Crystal; Space group; System; Functional; Remark; Result; expt.
fluorite-type AuIn2(110) surface; -; film thickness 9.2 Å; LDA; doubtful: it includes the strain energy of another functional's geometry; E_surf 0.93 J/m²; -
PbCrO4 (lead chromate); Cmmm; -; PBEsol; -; enthalpy of formation -1.33 eV per atom; PbCrO4 (P21/c): formation enthalpy -225.2 kcal/mol (single crystal, 298 K)
Al2CS(11-20) surface; R3m; film thickness 3.5 Å; r²SCAN+D3(BJ); doubtful: it includes the strain energy of another functional's geometry; E_surf 0.90 J/m²; -
Zn4SSeTe2; Pmm2; -; Stillinger-Weber (force field); -; mean atomic volume 24.9 Å³ per atom; -
Ca2MgP2O8; R-3m; -; MACE-MPA-0 (machine-learned potential); doubtful: the cell and its end members may not have kept one structure; formation energy referenced to the R-3m phases of Ca3P2O8 and Mg3P2O8 30.19 meV atom⁻¹; -
FeB-type titanium monosilicide(001) surface; Pnma; film thickness 9.9 Å; r2SCAN; -; N(E) within ~0.2 eV of EF 0.768 states/eV per atom; -
NaLiNb4O10; C2/m; -; PBEsol; -; mean atomic volume 12.1 Å³ per atom; -
sudovikovite (platinum diselenide); -; 2D slab, 1-layer; r²SCAN+D3(BJ); -; cleavage energy 0.43 J/m²; -